compound; space group; system; method; remark; result
Ga2HgSe2; R-3m, No. 166; -; DFT-HSE06; -; calculated E_g (direct) 2.260 eV
Pd2B; Pnnm, No. 58; -; PET-MAD-S 1.6 (machine-learned potential); -; min. optical phonon freq. at Γ (imag. as negative) 106.1 cm^-1
FeNb2; P-3m1, No. 164; lattice fixed to that of Nb2Ru; HSE12s; doubtful: the cell isn't fully relaxed; total magnetic moment per atom 0.63 μB per atom
Ga3Sr3Ge2SbO14; P321, No. 150; (0001) in-plane biaxial strain of -1.5%; r2SCAN+D3(BJ); without LO-TO splitting; highest-frequency Γ mode without LO–TO splitting 852 cm^-1